DFT results

HSE06 on r2SCAN geometries predicts that an O atom (bonded to 3 Ga at 1.84 to 1.97 Å) (the lower in coupling of 2 such) in Ga2O3 (amorphous) (sample 7, generated by quenching, no defect introduced) (remark: such values missed their lab check; a learned potential made the glass) has a ¹⁷O quadrupole coupling C_Q (eQV_zz/h) of 5.70 MHz.
HSE06 on r2SCAN geometries gives an O atom (bonded to 3 In; 3.61 Å from the defect) at interstitial H (charge +1; as a hydroxyl; nearest metals Zn at 2.3 Å, Zn at 2.3 Å, In at 2.5 Å, In at 2.6 Å and In at 2.7 Å) in amorphous InZnO_x (In/Zn = 5/1) (remark: such values missed their lab check; a learned potential made the glass) a ¹⁷O quadrupole coupling C_Q (eQV_zz/h) of 5.17 MHz.